DFT results

When an O atom (bonded to 1 H at 0.97 Å and 2 Si at 1.78 Å; 1.9 Å from the defect's centre; 2.8 Å into the amorphous SiO2 from the interface at the Ga face (0001) of GaN) at a Ga dangling bond (backed by three N) with added H (charge +2; 1.1 Å into the amorphous SiO2 from the interface at the Ga face (0001) of GaN) in a stack of GaN capped with SiO2 on its polar surfaces is calculated with r2SCAN ΔSCF on HSE06 geometries (remark: atoms' shifts narrowly missed their lab check; one small model of the interface; the passivant doesn't stay bonded at the defect; a bond of the stack has broken; the defect has rebonded away from its first site), the O 1s core-level shift (CLS) referenced to the same atom in the defect-free cell is 4.45 eV.

When B on Ga's site next to O on As's site in zinc-blende GaAs in F-43m (charge -1, atom: O with 1 B at 1.31 Å and 1 Ga at 1.97 Å, part of the defect) is calculated with PBEsol ΔSCF on r2SCAN geometries (remark: such values missed their lab check; one k-point can split like atoms by about 0.3 eV; less sure, as charge may have moved towards the hole), the O 1s binding energy minus that of oxygen substituting for arsenic in charge state +1 is -0.14 eV.

When an O atom (neighbours Ga at 1.83 Å (which has 4 O), Ga at 1.93 Å (4 O), Ga at 2.02 Å (5 O); 2.38 Å from the defect) at an O vacancy (charge 0; the missing O was bonded to 4 Ga; nearest metals Ga at 1.4 Å, Ga at 2.0 Å, Ga at 2.1 Å, Ga at 2.2 Å and Ga at 3.4 Å) in amorphous Ga2O3 is calculated with HSE06 ΔSCF on r2SCAN geometries (remark: not checked against measurements; a learned potential made the glass), the core-electron binding energy shift ΔCEBE of O 1s from the O mean in the defect-free film is 0.09 eV.

We ran PBEsol ΔSCF on HSE06 geometries on an O atom (bonded to 2 Si at 1.61 to 1.62 Å with an angle of 158°; 3.3 Å from the defect's centre; 0.7 Å into the amorphous SiO2 from the interface) at an N dangling bond (backed by two Si) with O in place of the N (charge 0; 1.9 Å into the amorphous SiO2 from the interface) in a stack of N-incorporated SiO2 on Si(001) (remark: atoms' shifts narrowly missed their lab check; one small model of the interface) and found that its O 1s core-level shift (CLS) referenced to the same atom in the defect-free cell is -0.15 eV, its initial-state O 1s binding energy shift relative to the same atom in the defect-free structure is -0.20 eV and its screening part of the defect-induced O 1s core-level shift (same atom, with vs. without the defect) is 0.05 eV.

We ran r2SCAN ΔSCF on an O atom (neighbours In at 2.05 Å (which has 5 O), In at 2.15 Å (5 O), Zn at 2.20 Å (4 O), In at 2.23 Å (6 O); 2.61 Å from the defect) at interstitial H (charge -1; as H on metal; nearest metals Zn at 1.7 Å, In at 1.9 Å, In at 2.6 Å, Zn at 2.7 Å and In at 3.0 Å) in amorphous In-Ga-Zn oxide (In:Ga:Zn = 2:1:1) (remark: not checked against measurements; a learned potential made the glass; usually not the lowest form at this charge; without the cell's charged background, about 0.2 eV higher per unit of positive charge) and found that its core-electron binding energy shift ΔCEBE of O 1s from the O mean in the defect-free film is -0.47 eV.

We ran HSE06 ΔSCF on r2SCAN geometries on N on the O site complexed with an O-site vacancy in alpha-quartz SiO2 (charge -1, atom: O with 2 Si at 1.61 to 1.67 Å, 2.5 Å from the defect) (remark: such values missed their lab check) and found that its E_B(O 1s) − E_B(O 1s, perfect crystal) is -1.71 eV.

We ran r2SCAN ΔSCF on r2SCAN+rVV10 geometries on an O atom (bonded to N, and to Hf of the surface) of intact adsorbed N2O on clean m-HfO2(-111) (0.76 nm⁻² coverage) (remark: not checked against measurements; less sure, as electrons probably drifted into a level that the hole pulls down) and found that its O 1s binding energy minus that of O bonded to N in gaseous N2O is -0.65 eV and its final-state effect on the O 1s core-electron binding energy shift from O bonded to N in gaseous N2O is -1.65 eV.

When an O atom (neighbours Ga at 1.80 Å (which has 4 O), Zn at 1.94 Å (4 O), In at 2.12 Å (5 O)) in amorphous InGaZnO4 cooled from the melt at 270 K/ps (quenched, defect-free, sample ID 2) is calculated with LAK ΔSCF on r2SCAN geometries (remark: not checked against measurements; a learned potential made the glass), the core-electron binding energy shift ΔCEBE of O 1s from the O mean in the defect-free film is 0.15 eV.

When Y on the Al site in sapphire (Al2O3) (charge 0, atom: O with 3 Al at 1.81 to 1.95 Å and 1 Y at 2.06 Å, 2.1 Å from the defect) is calculated with HSE06 ΔSCF on r2SCAN geometries (remark: such values missed their lab check), the E_B(O 1s) − E_B(O 1s, perfect crystal) is -0.28 eV.

When an O atom (bonded to 1 Ti at 1.79 Å and 1 Hf at 1.99 Å with an angle of 148°; bonded to the added Ti; 4.2 Å into the monoclinic HfO2(010) from the electrode's outer plane) at Ti on Hf's site (3.3 Å into the monoclinic HfO2(010) from the electrode's outer plane) in a stack of m-HfO2(010) with TiN(001) top and bottom electrodes is calculated with r2SCAN ΔSCF (remark: atoms' shifts narrowly missed their lab check; one small model of the interface; the stack has a lower, rebuilt form; includes a wider rearrangement of the stack; the shift's zero is unsure by a few tenths of an eV), the oxygen 1s core-electron binding energy relative to its average between 3 and 5.5 Å from the metal in defect-free monoclinic HfO2(010) is -0.40 eV.

When an O atom (neighbours Ga at 1.85 Å (which has 4 O), Ga at 1.88 Å (5 O), Zn at 2.02 Å (4 O)) in amorphous ternary oxide containing gallium and zinc in a mole ratio of 5 to 1 (quenched, defect-free, sample ID 1) is calculated with r2SCAN ΔSCF (remark: not checked against measurements; a learned potential made the glass), the core-electron binding energy shift ΔCEBE of O 1s from the O mean in the defect-free film is -0.14 eV.

When an O atom (in OS; bonded to S) of reacted SOCl2 (split into OS (on Rh) and 2 × Cl (on Rh)) on bare Rh(111) surface (1.01 nm⁻² coverage) is calculated with RPBE ΔSCF on r2SCAN+rVV10 geometries (remark: not checked against measurements; other products may be lower), the O 1s core-level shift (CLS) from O bound to S in gas-phase SOCl2 after conversion to the vacuum scale by adding the adsorbate-free surface's work function is -4.13 eV.

We ran r2SCAN ΔSCF on HSE06 geometries on an O atom (bonded to 3 Ga at 1.79 to 1.94 Å; 1.0 Å into the β-Ga2O3 from the interface) in a stack of amorphous SiO2 on (010) β-Ga2O3 (remark: atoms' shifts narrowly missed their lab check; one small model of the interface) and found that its ΔE_B(O 1s) relative to the average inside β-Ga2O3 is -0.63 eV.

We ran r2SCAN ΔSCF on an O atom (neighbours In at 2.11 Å (which has 5 O), In at 2.17 Å (5 O), In at 2.20 Å (5 O); 2.7 Å from the defect) at interstitial H (charge -1; as H on metal; nearest metals Zn at 1.7 Å, In at 2.0 Å, In at 2.8 Å, In at 3.0 Å and Zn at 3.1 Å) in a-InGaZnO (In:Ga:Zn = 5:1:6) (remark: not checked against measurements; a learned potential made the glass; usually not the lowest form at this charge; without the cell's charged background, about 0.2 eV higher per unit of positive charge) and found that its core-electron binding energy shift ΔCEBE of O 1s from the O mean in the defect-free film is -0.78 eV.

When an O atom (bonded to 1 H at 0.98 Å and 2 Zn at 1.93 to 1.97 Å; bonded to the added H; 1.2 Å into the amorphous InGaZn4O7 from the interface) at Si on Zn's site with added H (charge +1; 2.6 Å into the amorphous InGaZn4O7 from the interface) in a stack of all-amorphous Al2O3-on-InGaZn4O7 stack is calculated with PBEsol ΔSCF on HSE06 geometries (remark: atoms' shifts narrowly missed their lab check; one small model of the interface; includes a wider rearrangement of the stack), the ΔE_B(O 1s) referenced to the average line position inside the a-InGaZn4O7 layer without the defect is 1.16 eV, the initial-state component of the O 1s binding-energy shift, referenced to the average peak position inside the pristine a-InGaZn4O7 is 0.28 eV and the final-state shift ΔE_FS(O 1s) vs. the mean line inside a-InGaZn4O7 without the defect is 0.88 eV.

We ran r2SCAN ΔSCF on an interstitial F atom complexed with an interstitial H atom in bixbyite In2O3 (charge 0, atom: O with 1 H at 0.98 Å, 3 In at 2.13 to 2.25 Å, 1 F at 2.51 Å and 2 O at 2.64 to 2.65 Å, 1.0 Å from the defect) (remark: such values missed their lab check) and found that its E_B(O 1s) − E_B(O 1s, perfect crystal) is 1.53 eV, its initial-state contribution to the O 1s core-level shift relative to the perfect crystal is 0.70 eV and its ΔE_B(O 1s) due to final-state effects (vs. the pristine host) is 0.83 eV.

We ran LAK ΔSCF on r2SCAN geometries on an O atom (neighbours Ga at 1.91 Å (which has 4 O), Ga at 1.95 Å (4 O), Zn at 2.01 Å (4 O), In at 2.29 Å (5 O); 2.62 Å from the defect) at an O vacancy (charge 0; the missing O was bonded to 2 In, 1 Ga and 1 Zn; nearest metals In at 1.4 Å, Ga at 1.6 Å, In at 2.5 Å, Zn at 2.6 Å and Ga at 3.7 Å) in a-InGaZnO (In:Ga:Zn = 1:3:2) (remark: not checked against measurements; a learned potential made the glass) and found that its core-electron binding energy shift ΔCEBE of O 1s from the O mean in the defect-free film is 0.91 eV.

When an O atom (bonded to 1 Si at 1.65 Å and 2 Hf at 2.04 to 2.15 Å; bonded to the added Si; 4.6 Å into the amorphous HfO2 from the electrode's outer plane) at Si on Hf's site (3.2 Å into the amorphous HfO2 from the electrode's outer plane) in a stack of HfO2 (amorphous) contacted on both sides by Ti3AlC(001) is calculated with r2SCAN ΔSCF (remark: atoms' shifts narrowly missed their lab check; one small model of the interface; the stack's own moments are left out), the O 1s core-level shift (CLS) referenced to the same atom in the defect-free cell is 1.51 eV.

We ran r2SCAN ΔSCF on an O atom (neighbours In at 2.09 Å (which has 5 O), In at 2.19 Å (6 O), In at 2.28 Å (6 O), In at 2.34 Å (5 O); 2.37 Å from the defect) at an O vacancy (charge +2; the missing O was bonded to 3 In and 1 Zn; nearest metals Zn at 2.1 Å, In at 2.2 Å, In at 2.5 Å, In at 2.7 Å and Zn at 3.4 Å) in amorphous ternary oxide containing indium and zinc in a mole ratio of 1 to 1 (remark: not checked against measurements; a learned potential made the glass; without the cell's charged background, about 0.2 eV higher per unit of positive charge) and found that its core-electron binding energy shift ΔCEBE of O 1s from the O mean in the defect-free film is 0.24 eV.

When an O atom (neighbours Ga at 1.81 Å (which has 4 O), Ga at 1.85 Å (4 O), Ga at 1.97 Å (5 O)) in amorphous ternary oxide containing indium and gallium in a mole ratio of 1 to 5 (quenched, defect-free, sample ID 1) is calculated with HSE06 ΔSCF on r2SCAN geometries (remark: not checked against measurements; a learned potential made the glass), the core-electron binding energy shift ΔCEBE of O 1s from the O mean in the defect-free film is 0.33 eV.

When a vacancy of Ti in anatase TiO2 in I41/amd (charge -4, atom: O with 2 Ti at 1.79 to 1.80 Å, 2.3 Å from the defect) is calculated with PBEsol ΔSCF on r2SCAN geometries (remark: such values missed their lab check), the E_B(O 1s) − E_B(O 1s, perfect crystal) is -0.78 eV.

When an O atom (neighbours Ga at 1.81 Å (which has 4 O), Ga at 1.90 Å (6 O), In at 2.02 Å (5 O); 2.5 Å from the defect) at an O vacancy holding one H (charge +1; as H on metal; the missing O was bonded to 2 In and 2 Ga; nearest metals Ga at 1.8 Å, Ga at 2.2 Å, In at 2.3 Å, In at 2.7 Å and Ga at 3.5 Å) in amorphous ternary oxide containing indium and gallium in a mole ratio of 1 to 2 is calculated with r2SCAN ΔSCF (remark: not checked against measurements; a learned potential made the glass; includes a lasting rearrangement of the glass; without the cell's charged background, about 0.2 eV higher per unit of positive charge), the core-electron binding energy shift ΔCEBE of O 1s from the O mean in the defect-free film is -0.07 eV.

We ran PBEsol ΔSCF on HSE06 geometries on an O atom (bonded to 1 Zn at 1.94 Å and 2 Hf at 2.03 to 2.15 Å; 0.1 Å into the amorphous HfO2 from the interface) in a stack of all-amorphous HfO2-on-In3GaZn2O8 stack (remark: atoms' shifts narrowly missed their lab check; one small model of the interface; includes this model's interface dipole) and found that its O 1s core-level shift with respect to the mean binding energy in the a-In3GaZn2O8 interior is -0.15 eV, its initial-state O 1s CLS (vs. a-In3GaZn2O8 interior average) is -0.24 eV and its O 1s binding-energy shift due to final-state effects (reference: average line inside the amorphous In3GaZn2O8 film) is 0.09 eV.

When a N-on-O antisite complexed with an O-on-N antisite in Si2N2O in Cmc2_1 (charge 0, atom: O with 3 Si at 1.73 to 1.91 Å, part of the defect) is calculated with r2SCAN ΔSCF (remark: such values missed their lab check), the E_B(O 1s) − E_B(O 1s, perfect crystal) is 1.80 eV, the initial-state contribution to the O 1s core-level shift relative to the perfect crystal is 2.04 eV and the ΔE_B(O 1s) due to final-state effects (vs. the pristine host) is -0.24 eV.

We ran LAK ΔSCF on r2SCAN geometries on an O atom (neighbours Ga at 1.82 Å (which has 4 O), Ga at 1.92 Å (5 O), Zn at 1.92 Å (4 O)) in a-InGaZnO (In:Ga:Zn = 2:1:2) (quenched, defect-free, sample ID 1) (remark: not checked against measurements; a learned potential made the glass) and found that its core-electron binding energy shift ΔCEBE of O 1s from the O mean in the defect-free film is 0.50 eV.

We ran r2SCAN ΔSCF on r2SCAN+rVV10 geometries on an O atom (bonded to H and C, and to Mo of the surface) of intact adsorbed EtCOOH on bare Mo(110) (coverage 0.89 per nm²) (remark: not checked against measurements) and found that its core-level O 1s binding-energy shift (relative to O bonded to H and C in gaseous EtCOOH, after adding the adsorbate-free surface's work function) is -1.90 eV, its initial-state part of the O 1s shift (relative to O bonded to H and C in gaseous EtCOOH, after adding the adsorbate-free surface's work function) is 1.30 eV and its final-state (screening) part of the O 1s shift (relative to O bonded to H and C in gaseous EtCOOH, after adding the adsorbate-free surface's work function) is -3.20 eV.

When an O atom (of a hydroxyl; neighbours In at 2.15 Å (which has 6 O), In at 2.27 Å (5 O); H at 0.967 Å; 0.97 Å from the defect) at interstitial H (charge -1; as a hydroxyl; nearest metals In at 2.5 Å, In at 2.7 Å, In at 2.7 Å, In at 2.7 Å and In at 2.8 Å) in amorphous ternary oxide containing indium and gallium in a mole ratio of 3 to 1 is calculated with r2SCAN ΔSCF (remark: a learned potential made the glass; it may ionize in a larger cell; metals trap two of the electrons, and in HSE06 such forms are almost never as stable as charge +1; without the cell's charged background, about 0.2 eV higher per unit of positive charge), the core-electron binding energy shift ΔCEBE of O 1s from the O mean in the defect-free film is 0.57 eV.

When an O atom (neighbours Zn at 1.93 Å (which has 4 O), Zn at 1.94 Å (4 O), Zn at 1.96 Å (4 O), In at 2.09 Å (5 O); 2.98 Å from the defect) at an O vacancy (charge +2; the missing O was bonded to 2 In and 2 Zn; nearest metals Zn at 2.2 Å, Zn at 2.7 Å, In at 2.9 Å, Ga at 3.1 Å and Ga at 3.1 Å) in amorphous In-Ga-Zn oxide (In:Ga:Zn = 3:1:1) is calculated with LAK ΔSCF on r2SCAN geometries (remark: not checked against measurements; a learned potential made the glass; without the cell's charged background, about 0.2 eV higher per unit of positive charge), the core-electron binding energy shift ΔCEBE of O 1s from the O mean in the defect-free film is 0.37 eV.

We ran r2SCAN ΔSCF on HSE06 geometries on an O atom (bonded to 3 Al at 1.79 to 1.82 Å; 2.4 Å from the defect's centre; 5.0 Å into the amorphous Al2O3 from the interface) at an O vacancy (charge +2; 4.2 Å into the amorphous Al2O3 from the interface) in a stack of all-amorphous Al2O3-on-In3GaZn2O8 stack (remark: atoms' shifts narrowly missed their lab check; one small model of the interface; includes a wider rearrangement of the stack) and found that its O 1s core-level shift (CLS) referenced to the same atom in the defect-free cell is 0.84 eV.

We ran HSE06 ΔSCF on an O atom (bonded to 1 Si at 1.64 Å and 2 Al at 1.87 to 1.92 Å; 0.5 Å into the amorphous SiO2 from the SiO2/Al2O3 interface nearest the channel's lower face) in a stack of Al2O3-on-SiO2 dielectric stack on the (001) surface of silicon (remark: atoms' shifts narrowly missed their lab check; one small model of the interface) and found that its O 1s XPS chemical shift referenced to the mean line in the interior of the amorphous SiO2 above the channel is 0.19 eV.

When Si on the Zn site complexed with Sn on the Zn site in ZnO (charge +2, atom: O with 1 Si at 1.62 Å and 2 Zn at 2.05 Å, 1.6 Å from the defect) is calculated with PBEsol ΔSCF on r2SCAN geometries (remark: such values missed their lab check), the E_B(O 1s) − E_B(O 1s, perfect crystal) is 1.20 eV.

When an O atom (neighbours Ga at 1.83 Å (which has 4 O), Ga at 1.85 Å (3 O); 2.67 Å from the defect) at interstitial H (charge -1; as H on metal; nearest metals Ga at 1.5 Å, Ga at 2.7 Å, In at 2.8 Å, Ga at 3.0 Å and Ga at 3.0 Å) in amorphous In-Ga-Zn oxide (In:Ga:Zn = 1:2:1) is calculated with r2SCAN ΔSCF (remark: not checked against measurements; a learned potential made the glass; usually not the lowest form at this charge; includes a lasting rearrangement of the glass; without the cell's charged background, about 0.2 eV higher per unit of positive charge), the core-electron binding energy shift ΔCEBE of O 1s from the O mean in the defect-free film is -0.68 eV.